Computed values

Formula, Case, Theory, Remark, log10(R_Ru(0001)/R_SiO₂) for uptake at 250 °C, log10(R_Ru(0001)/R_SiO₂) for uptake at 350 °C
"bare ruthenium(0001) versus amorphous SiO₂, OH coverage 4.1 nm⁻²", "initial uptake of bis(ethylcyclopentadienyl)ruthenium after the inhibitor bis(dimethylamino)dimethylsilane (100 Pa; a layer with a one-molecule gap in each cell wherever it stays), precursor partial pressure 10 Pa", transition-state theory on optB88-vdW//r2SCAN+rVV10 (no better than guessing on published processes), "r2SCAN+rVV10 missed its lab check on sticking probabilities; first steps on ideal surfaces, not a film's selectivity; one patch of a glass that a learned potential made; the slab has a lower form; this approach missed its lab check on selectivity; uptake on Ru(0001) may be too high; uptake on SiO2 may be too high", 19.7, 17.0